Crystal & Symmetry & Case & Method & Remark & Static relative permittivity & experiment \\
\hline
gallium vanadate (GaVO₄) & I4₁/a & - & r²SCAN & - & 9.4 & - \\
RbRhSe₂ & R3̄m & - & PBEsol & doubtful & 14.8 & - \\
PoGa₂S₄ & I4/m & - & PBEsol & - & 13.7 & - \\
BaSrHf3O8 & Cm & - & PBEsol & - & 15.8 & - \\
La₃Tl₃Se₂STe₃ & Cm & - & r²SCAN & - & 19.7 & - \\
ordered Mg₀.₇₅Zn₀.₂₅Te & P4̄3m & +4.5% (111) biaxial strain, out-of-plane dimension fixed & r²SCAN & - & 9.1 & - \\
Ba4Bi3SbO10 & P1 & - & PBEsol & - & 30.1 & - \\
scheelite-type scandium vanadate & I4₁/a & - & r²SCAN & - & 21.8 & - \\
Hf₂ZrTiO₈ & Cmm2 & under biaxial strain of -1.2% in the (001) plane & PBEsol & - & 58.6 & - \\
InGa6P7 & Imm2 & +0.8% biaxial strain in the (001) plane & r²SCAN & - & 11.8 & - \\
strontium oxide (SrO) & P6₃/mmc & initial symmetry P63/mmc & PBEsol & - & 10.3 & SrO (rocksalt, Fm-3m): static permittivity 13.1 \\
MgBeSn₂P₂As₂ & P1 & - & PBEsol & doubtful & 14.4 & - \\
SrMg₅Te₆ & C2/m & - & PBEsol & - & 24.3 & - \\
Rb₂LaBiTe₃S & Pm & - & PBEsol & - & 21.4 & - \\
Li₂SiTeO₆ & R3 & - & r²SCAN & - & 9.5 & - \\
Cs₂PbCl₅Br & I4mm & - & r²SCAN & - & 6.2 & - \\
Cs₃Rb₃Au₄I₂ & C2/m & - & PBEsol & - & 6.7 & - \\
Be₂CuInS₄ & I4̄2m & - & r²SCAN & - & 9.0 & - \\
Li₂GeSe₃ & Imm2 & - & PBEsol & doubtful & 9.0 & - \\
Ba₂SrWO₆ & C2/m & - & PBEsol & - & 26.6 & - \\
Rb3ReO4 & I-42m & on the lattice of Cs3ReO4 & LDA & - & 12.8 & - \\
RbInPH & P63mc & - & PBEsol & doubtful & 10.1 & - \\
Ba₂PI & R3̄m & - & PBEsol & doubtful & 13.9 & - \\
Sr2YBiO6 & C2/m & - & r²SCAN & - & 23.1 & - \\